First-principles data

crystal  symmetry  system  theory  remark  result
indium gallium oxide (amorphous, 1 In per 2 Ga)  -  O atom (bonded to 3 In and 1 Ga; 3.94 Å from the defect) at an O vacancy (charge +2; the missing O was bonded to 2 In and 1 Ga; nearest metals Ga at 2.1 Å, In at 2.2 Å, In at 2.4 Å, Ga at 2.9 Å and Ga at 3.4 Å)  r2SCAN meta-GGA  not checked against measurements; a learned potential made the glass; without the cell's charged background, about 0.2 eV higher per unit of positive charge; with the core hole its sign may differ  initial-state oxygen 1s core-electron binding energy minus its mean value in the film without defects 0.31 eV; O 1s binding energy shift in the initial-state approximation, relative to the same atom without the defect -0.13 eV
amorphous In-Ga-Zn oxide (In:Ga:Zn = 1:4:1)  -  In atom (bonded to 6 O; 2.69 Å from the defect) at interstitial H (charge +1; as a hydroxyl; nearest metals Ga at 2.4 Å, In at 2.7 Å, Ga at 3.0 Å, Zn at 3.1 Å and Ga at 3.4 Å)  r2SCAN meta-GGA  not checked against measurements; a learned potential made the glass; without the cell's charged background, about 0.2 eV higher per unit of positive charge; with the core hole its sign may differ  initial-state indium 1s core-electron binding energy minus its mean value in the film without defects -0.09 eV; In 1s binding energy shift in the initial-state approximation, relative to the same atom without the defect 0.44 eV
Ru_i in amorphous MgAl2O4  -  averaged over the lowest-energy site in each cell  DD-PBE0 on r2SCAN geometries  not checked against measurements; a learned potential made the glass  ε(3+/4+) − Ev 1.73 eV; ε(2+/3+) − Ev 3.03 eV; ε(+/2+) − Ev 3.84 eV; ε(0/+) − Ev 4.55 eV; ε(-/0) − Ev 5.83 eV
monoclinic gallium oxide  -  H_i–Zn_Ga, charge +1, spin 1/2, on the Ga site with 4 O at a mean 1.84 Å, about C1 symmetry, nucleus: Ga with 4 O at 1.82 to 1.87 Å, 3.25 Å from the atom with the most spin  HSE06 hybrid DFT  the isotropic part lacks core polarization  Fermi contact term for ⁶⁹Ga -23.2 MHz; ⁶⁹Ga anisotropic hyperfine parameter b (A∥ = a + 2b) 0.52 MHz
cleavage of the Si-N bond in Si(NH2)3-NHSiH3 (Si3N4 cluster model) by aqueous HF in the presence of H3PO4  -  associative mechanism, not the lowest pathway located, 3 additional explicit waters, preformed etchant complex at 1 mol/L  PBE0-D3(BJ)/SMD//B3LYP-D4  this method missed its lab check; the vibrations don't confirm a saddle; ωB97M-V's Si-N barriers are far below those from measured etch rates  ΔG‡ at 25 °C (maximum rise in G from the reactants or any prior minimum) 45.8 kJ/mol
indium zinc oxide (amorphous, 1 In per 5 Zn)  -  O atom (neighbours Zn at 1.99 Å (which has 4 O), Zn at 2.00 Å (4 O), Zn at 2.06 Å (4 O), In at 2.08 Å (5 O)), no defects, quench #3, broadening = 1 eV, energy calibrated to expt. ZnO peak  LAK with a full core hole on r2SCAN geometries  such values missed their lab check; a learned potential made the glass  oxygen K-edge XAS onset (0.25 Mb cross-section threshold) 531.63 eV; center of mass of the O K-edge XAS spectrum between 528 and 548 eV 538.36 eV; oxygen K-edge absorption peak energy (1st of 3 peaks) 534.7 eV; energy of the 2nd of 3 peaks in the O K-edge XANES 537.9 eV; O K-edge absorption peak energy (3rd of 3 peaks) 546.8 eV
the gas-phase dissociative electron attachment e⁻ + GeCl3(OMe) → GeCl2(OMe)⁻ + Cl  -  -  CCSD(T)//ωB97X-D3(BJ)  not checked against measurements  0 K thermochemical threshold energy 0.41 eV
baddeleyite (zirconia)  -  Nb_Zr–Cl_O, charge 0, spin 1, on the O site with 3 Zr at a mean 2.09 Å, about C1 symmetry, nucleus: Zr with 6 O at 2.04 to 2.26 Å and 1 Cl at 2.62 Å, 3.6 Å from the atom with the most spin  r2SCAN on HSE06 geometries  hardly checked against measurements for such a metal; the isotropic part lacks core polarization; in a test radical the isotropic part was over 25% off the all-electron value  Zr-91 spin-dipolar hyperfine constant A_dip (A∥ = A_iso + 2A_dip) -0.43 MHz
gallium zinc oxide (amorphous, 1 Ga per 5 Zn)  -  Zn atom (bonded to 4 O at 1.94 to 2.04 Å), quenched sample no. 4, free of defects  r2SCAN with semicore states  such values missed their lab check; a learned potential made the glass  ⁶⁷Zn quadrupole coupling constant (C_Q) 24.8 MHz
V diffusion along the Σ7 (21-30)[0001] symmetric tilt grain boundary in hcp Ru  -  -  GGA-PBEsol  the same calculation in r2SCAN missed its lab check; may depend on the cell's width  activation energy in the easiest direction minus the bulk value -2.94 eV; minimum Qgb plus segregation energy, relative to lattice diffusion -3.41 eV
bare (0001) β-Si3N4  -  N atom (in C8H21N2Si; bonded to 2 C and Si, and to Si of the surface) of reacted SiH2(NEt2)2 (split into C8H21N2Si (on N and Si) and H (on Si)), 0.67 nm⁻² coverage  HSE06 ΔSCF on r2SCAN+rVV10 geometries  not checked against measurements; the surface is metastable, as it has a lower form; other products may be lower  core-level N 1s binding-energy shift relative to N bonded to 2 C and Si in gaseous SiH2(NEt2)2 2.42 eV
gallium zinc oxide (amorphous, 5 Ga per 1 Zn)  -  O atom (bonded to 3 Ga; 2.19 Å from the defect) at an O vacancy (charge +2; the missing O was bonded to 3 Ga; nearest metals Ga at 2.0 Å, Ga at 2.2 Å, Ga at 2.2 Å, Ga at 3.1 Å and Ga at 3.6 Å)  HSE06 on r2SCAN geometries  such values missed their lab check; a learned potential made the glass  nuclear quadrupole coupling constant C_Q of ¹⁷O 6.60 MHz
rock-salt PbSe  Fm-3m  In on Pb's site, with the pure elements as reservoirs  rev-vdW-DF2 with HSE06 band edges  not checked against measurements  E_form (EF at midgap) 0.38 eV; most stable charge state with the Fermi level at midgap 1 e
SiCl3 on Si-precovered (7.9 nm⁻²), Si-terminated TaSi2(10-12)  -  slab cell with a surface area of 1.53 nm²  optB88-vdW//rev-vdW-DF2  the same calculation in rev-vdW-DF2 missed its lab check on clean surfaces  formation energy (gas-phase references: HCl, SiH4, H2) -3.09 eV; change in adsorbate binding energy from the clean surface (positive = weakened, negative = strengthened) 0.30 eV
wurtzite aluminum nitride  -  Pb_Al defect, net charge -1 e  HSE06 (partly with r2SCAN force constants) + T-matrix  not checked against measurements; the defect's scattering is probably a little low; a charged defect's resonance can depend on the cell's size  first (lowest) phonon-scattering resonance frequency, from phase shifts, whether sharp or broad 2.2 THz
amorphous In-Zn oxide (In:Zn = 2:1)  -  Zn atom (bonded to 4 O; 3.85 Å from the defect) at interstitial H (charge -1; as H on metal; nearest metals Zn at 1.7 Å, In at 1.9 Å, Zn at 2.8 Å, Zn at 3.0 Å and Zn at 3.4 Å)  LAK on r2SCAN geometries  such values missed their lab check; a learned potential made the glass; usually not the lowest form at this charge; includes a lasting rearrangement of the glass  ⁶⁷Zn quadrupole coupling constant (C_Q) 26.3 MHz
hexafluoroacetylacetone (enol) adsorbed on Si(111), with one CH3 on each top Si atom  -  molecularly adsorbed at 0.87 per nm²  rev-vdW-DF2//r2SCAN+rVV10  not checked against measurements  Ead (negative values indicate attraction to the surface) -0.41 eV
amorphous In-Ga-Zn oxide (In:Ga:Zn = 2:1:3)  -  O atom (bonded to 2 In, 1 Ga and 1 Zn; 3.38 Å from the defect) at an O vacancy holding one H (charge +1; as H on metal; the missing O was bonded to 1 In and 2 Zn; nearest metals Zn at 1.8 Å, In at 2.0 Å, Zn at 2.6 Å, Zn at 3.4 Å and Zn at 3.4 Å)  LAK on r2SCAN geometries  such values missed their lab check; a learned potential made the glass; the sign means little, as η is near 1  nuclear quadrupole coupling constant C_Q of ¹⁷O -1.79 MHz
(001)-oriented SnF4 surface  -  reaction Sn(HCOO)2* + 2 F* → Sn vacancy + SnF2(HCOO)2(g) at a top Sn atom (originally bonded to 6 F), 1.65 nm² slab cell  HSE06-D3(BJ)//r2SCAN+rVV10  not checked against measurements  E_des of the etch product 3.34 eV
O at an interstitial site in amorphous In-Ga-Zn oxide (In:Ga:Zn = 4:2:3 at. ratio)  -  -  DD-PBE0  a learned potential made the glass; not checked against measurements; it may sooner change its charge at some sites; a lower hop is often missed; the sites that gave a value needn't be typical  standard deviation over sites of the lowest single-hop barrier (charge -2, the spare oxide ion moves on) 0.32 eV
gaseous Nb(CF3)Cl4  -  name: tetrachloro(trifluoromethyl)niobium  ωB97X-D3(BJ)  -  Hirshfeld charge q(Nb) 0.71 e; sum of Hirshfeld atomic charges over the CF3 group -0.19 e; minimum Hirshfeld charge on a single Cl atom -0.14 e; highest net charge on an individual chlorine atom from Hirshfeld population analysis -0.11 e
InSb (F-43m) with Zn on 3.12% of the In sites (4.5×10²⁰ cm⁻³)  -  periodic array of neutral dopants, at the undoped r2SCAN+rVV10 lattice  r2SCAN meta-GGA  the same calculation in HSE06 missed its lab check  Δm*_opt/m*_opt due to SOC (undoped host, rigid bands, same p) 25 %
4H-silicon carbide  P63mc  complex of a fluorine interstitial and vanadium incorporated on the silicon sublattice, 4H polytype, charge +1, spin 1/2, on the quasi-cubic site of Si, about C1 symmetry, nucleus: C with 4 Si at 1.96 to 1.98 Å and 1 V at 2.14 Å, 2.14 Å from the atom with the most spin  HSE06 hybrid DFT  -  principal ¹³C hyperfine coupling constant of smallest magnitude 2.16 MHz; ¹³C hyperfine tensor eigenvalue with the second-largest absolute value -6.51 MHz; A(¹³C) principal value (largest in magnitude) -12.2 MHz; core-polarization correction to the ¹³C Fermi-contact hyperfine coupling -3.04 MHz
cubic TaC (tantalum carbide)  Fm-3m  free-standing 1.79 nm thick (100) film, 8-monolayer film, J ∥ [011], 300 K  r2SCAN meta-GGA  not checked against measurements  G_ball/W 24.1 G₀/nm; G_ballistic/A 1.04 ×10¹⁵ S/m²; per-area ballistic conductance ratio (G/A)/(G/A)_bulk 0.971; CRTA conductivity divided by the bulk value at identical τ 0.844